Computed values

TiSiC2 (P3m1, no. 156), (11-20) slab, d_slab = 6.5 Å by r²SCAN -> E_vac − E_VBM 4.28 eV
CsLiTlBi (R3m, no. 160) by HSE -> computed max. energy gap near EF 0.687 eV, computed HOMO-LUMO gap 0.687 eV
NbTi2TeSe5 (Cm, no. 8) by HSE -> computed Eg 0.00 eV
Mg4Ag3Ge (R-3m, no. 166) by r²SCAN -> a-axis length 4.670 Å, length of lattice vector c 23.18 Å